Simulation summary

Calculations on Cs₂TlVI₆ [C2/m] with r2SCAN+U+rVV10 yield an average QTAIM atomic volume of Cs of 43.1 Å3, an average QTAIM atomic volume of Tl of 30.1 Å3, an average QTAIM atomic volume of V of 11.7 Å3 and an average QTAIM atomic volume of I of 51.1 Å3.